| Formula | Space group | Case | Functional | Cleaving energy [J/m^2] |
|---|---|---|---|---|
| orthorhombic GaSeF | Pnnm | free-standing 2D crystal, 2-layer-thick film | r2SCAN+D3(BJ) | 0.4 |
| rhombohedral platinum diselenide (PtSe2) | R-3m | free-standing 2D crystal, 2-layer-thick film | rVV10 | 0.5 |
| rhombohedral titanium disulfide (TiS2) | R3m | free-standing 2D crystal, 5-layer-thick film | rev-vdW-DF2 | 0.4 |
| orange mercuric iodide | I4_1/amd | free-standing 2D crystal, 1L | HSE06+D3 | 0.2 |
| orthorhombic ordered W0.5Mo0.5S1.5Se0.5 | Pmc2_1 | free-standing 2D crystal, 2-layer-thick film | PET-MAD-S 1.6+D3(BJ) (machine-learned potential) | 0.5 |
| monoclinic SnHf2SSe5 | Cm | free-standing 2D crystal, 2-layer-thick film | r2SCAN+D3(BJ) | 0.3 |
| monoclinic Al3B5N5P3 | Cm | free-standing 2D crystal, 1L | PET-MAD-S 1.6+D3(BJ) (machine-learned potential) | 0.3 |
| monoclinic BiSb3S2Te4 | Pm | free-standing 2D crystal, 2-layer-thick film | PET-OMat-S+D3(BJ) (machine-learned potential) | 0.4 |
| trigonal Hf3S4Se2 | P31m | free-standing 2D crystal, 2-layer-thick film | r2SCAN+D3(BJ) | 0.3 |
| monoclinic ordered Hf0.5Ti0.5SSe | Pm | free-standing 2D crystal, 1L | r2SCAN+D3(BJ) | 0.3 |
| monoclinic RhSbS3 | P2_1/m | free-standing 2D crystal, 3-layer-thick film | r2SCAN+D3(BJ) | 0.4 |
| monoclinic ReWTaS6 | Cm | free-standing 2D crystal, 3-layer-thick film | rVV10 | 0.5 |
| triclinic Te2O3F2 | P-1 | free-standing 2D crystal, 2-layer-thick film | PET-OMAD-S+D3(BJ) (machine-learned potential) | 0.7 |
| BiSbTe3 | P21/m | sheet, 2 layers | PET-OMAD-S+D3(BJ) (machine-learned potential) | 0.8 |
| monoclinic ordered W0.5Mo0.5STe | Pm | free-standing 2D crystal, 1L | PET-OMat-S+D3(BJ) (machine-learned potential) | 0.6 |
| Sn3Se4 | R-3m | sheet, 1 layer | rVV10 | 0.4 |
| rhombohedral Al2MgSe4 | R-3m | free-standing 2D crystal, 2-layer-thick film | LDA | 0.1 |
| monoclinic ordered In0.375Ga0.625Se0.5S0.5 | Pm | free-standing 2D crystal, 1L | rVV10 | 0.3 |
| Hf3TiSe8 | P2/m | sheet, 1 layer | r2SCAN+D3(BJ) | 0.4 |
| monoclinic ordered Hf0.5Ti0.5Te2 | P2/m | free-standing 2D crystal, 1L | r2SCAN+D3(BJ) | 0.4 |
| rhombohedral In2S2Se | R-3m | free-standing 2D crystal, 1L | r2SCAN+D4 | 0.2 |
| orthorhombic ScLuS2Br2 | Pmm2 | free-standing 2D crystal, 2-layer-thick film | r2SCAN+D3(BJ) | 0.2 |
| orthorhombic diphosphorus trisulfide (P2S3) | Pmn2_1 | free-standing 2D crystal, 2-layer-thick film | MACE-MPA-0+D3(BJ) (machine-learned potential) | 0.2 |
| ZrF4 | Ccce | sheet, 3 layers | r2SCAN+D3(BJ)-ATM | 0.2 |